Simulation summary

H-transfer step from adsorbed HCOOH to the Ru(10-15) surface, HCOOH* → COOH* + H*
functional: RPBE//rev-vdW-DF2
remark: not checked against measurements
ΔE$_{rxn}$ (species adsorbed separately): -0.65 eV

H-transfer step from adsorbed CHCC to the Mo(111) surface, CHCC* → CCC* + H*
functional: RPBE//rev-vdW-DF2
remark: not checked against measurements
ΔE$_{rxn}$ (species adsorbed separately): 0.61 eV

amorphous SiO$_{2}$ with 4.1 OH/nm², reaction O-H* + Ru(C6H6)(chd) → O-Ru(chd)(C6H6·H)* (Ru(C6H6)(chd) = (benzene)(1,3-cyclohexadiene)ruthenium), 1.45 nm² cell
functional: rev-vdW-DF2//r2SCAN+rVV10
remark: not checked against measurements; one patch of a glass that a learned potential made; the slab has a lower form
ΔE$_{rxn}$ (separated reactants → adsorbed products): -0.14 eV